{"compound": "Hf₆In₂N", "space_group": "Fm3̄m", "method": "r2SCAN", "mean net atomic charge of Hf from Bader analysis [e]": 0.78, "mean net atomic charge of In from Bader analysis [e]": -1.32, "mean net atomic charge of N from Bader analysis [e]": -2.06}
{"compound": "C₅H₁₂Cl₂N₄OZn", "space_group": "P1̄", "method": "r2SCAN+rVV10", "mean net atomic charge of Zn from Bader analysis [e]": 1.20, "mean net atomic charge of C from Bader analysis [e]": 0.75, "mean net atomic charge of O from Bader analysis [e]": -0.83, "mean net atomic charge of N from Bader analysis [e]": -1.18, "mean net atomic charge of H from Bader analysis [e]": 0.16, "mean net atomic charge of Cl from Bader analysis [e]": -0.69}
{"compound": "BaIn₂Mg₄", "space_group": "P4₂/mnm", "method": "r2SCAN", "mean net atomic charge of Ba from Bader analysis [e]": 1.16, "mean net atomic charge of Mg from Bader analysis [e]": 1.04, "mean net atomic charge of In from Bader analysis [e]": -2.67}
{"compound": "Sc4Cu2GaAl", "space_group": "R-3m", "method": "r2SCAN", "mean net atomic charge of Sc from Bader analysis [e]": 1.45, "mean net atomic charge of Cu from Bader analysis [e]": -1.32, "mean net atomic charge of Ga from Bader analysis [e]": -1.89, "mean net atomic charge of Al from Bader analysis [e]": -1.27}
{"compound": "CuPt₄Zn", "space_group": "P4/mmm", "method": "r2SCAN", "mean net atomic charge of Pt from Bader analysis [e]": -0.27, "mean net atomic charge of Cu from Bader analysis [e]": 0.42, "mean net atomic charge of Zn from Bader analysis [e]": 0.68}
{"compound": "Ce₆PS₂Se₃", "space_group": "C2/m", "method": "r2SCAN", "mean net atomic charge of Ce from Bader analysis [e]": 1.56, "mean net atomic charge of P from Bader analysis [e]": -1.92, "mean net atomic charge of Se from Bader analysis [e]": -1.44, "mean net atomic charge of S from Bader analysis [e]": -1.56}
{"compound": "RuIrGa2", "space_group": "P4/mmm", "method": "r2SCAN", "mean net atomic charge of Ru from Bader analysis [e]": -0.52, "mean net atomic charge of Ir from Bader analysis [e]": -0.99, "mean net atomic charge of Ga from Bader analysis [e]": 0.75}
{"compound": "O₇V₃", "space_group": "P1", "method": "r2SCAN+U+rVV10", "mean net atomic charge of V from Bader analysis [e]": 2.22, "mean net atomic charge of O from Bader analysis [e]": -0.95}